Calculated properties

Formula; Symmetry; Case; Method; Static frequency of the lowest Γ-point optical phonon at room temperature from SCPH with a machine-learned potential [cm⁻¹]
cubic CsFeO2; -; temperature: 300; PET-OMat, anharmonic (SCPH), static frequency at 300 K, on a structure that the potential relaxed and DFT didn't; -55
TlBi2Sn2PTe4; Cm, No. 8; temperature: 300; PET-OMat, anharmonic (SCPH), static frequency at 300 K, on a structure that the potential relaxed and DFT didn't; 17